We ran r²SCAN on a (1 1 0) slab of NbTaVW (F-43m) (4.5 Å film) and found that its density of states N(E) averaged over approximately EF ± 0.2 eV is 1.590 states/eV per atom.
We ran DFT-LDA on Bi2HgSn (Fm-3m) (remark: doubtful) and found that its density of states N(E) averaged over approximately EF ± 0.2 eV is 0.651 states/eV per atom and its Fermi velocity averaged over the Fermi surface is 8.196 10⁵ m/s.
When a (110) film of AlCe (about 9 Å thick, with Y for the outermost Ce) is calculated with r²SCAN, the density of states N(E) averaged over approximately EF ± 0.2 eV is 1.144 states/eV per atom, the spin polarisation near the Fermi level is 45.89 % and the largest single-site spin moment (m_max) is 1.110 μB.
When a (0001) slab of Ir3Nb (P63/mmc) (8.9 Å film) is calculated with rev-vdW-DF2, the density of states N(E) averaged over approximately EF ± 0.2 eV is 0.768 states/eV per atom.
We ran DFT-LDA on L12 GaPu3 (remark: not the ground state) and found that its density of states N(E) averaged over approximately EF ± 0.2 eV is 3.342 states/eV per atom, its Fermi velocity averaged over the Fermi surface is 1.213 10⁵ m/s, its spin polarisation near the Fermi level is 59.16 % and its largest single-site spin moment (m_max) is 4.748 μB.
When Al2HfSc4 (R-3m) is calculated with LDA (VWN), the density of states N(E) averaged over approximately EF ± 0.2 eV is 1.187 states/eV per atom.
When the (10-10) surface of Fe (P6/mmm) (7.8 Å film) is calculated with SCAN+rVV10, the density of states N(E) averaged over approximately EF ± 0.2 eV is 0.876 states/eV per atom and the largest single-site spin moment (m_max) is 2.982 μB.
We ran rev-vdW-DF2 on the (001) surface of Au2CuSn4 (C2/m) (11.7 Å film) and found that its density of states N(E) averaged over approximately EF ± 0.2 eV is 0.390 states/eV per atom.
When a (1 0 1) slab of Fe4GaTi5 (P4/mmm) (11.5 Å film) is calculated with GGA-PBEsol, the density of states N(E) averaged over approximately EF ± 0.2 eV is 0.728 states/eV per atom.
We ran optB88-vdW on a (1 1 0) slab of GeRh2Zn (Fm-3m) (6.3 Å film) and found that its density of states N(E) averaged over approximately EF ± 0.2 eV is 0.544 states/eV per atom.
When the (110) surface of LaSc2Ni (P4/mmm) (4.6 Å film) is calculated with r²SCAN, the density of states N(E) averaged over approximately EF ± 0.2 eV is 1.091 states/eV per atom.
We ran GGA-PBEsol on a (1 0 1) slab of HfMoSi4 (P4/mmm) (12.0 Å film) and found that its density of states N(E) averaged over approximately EF ± 0.2 eV is 0.482 states/eV per atom.